| crystal | space group | functional | net magnetic moment [μB per atom] |
|---|---|---|---|
| GaAcO$_3$ | R-3c | r²SCAN | 0.00 |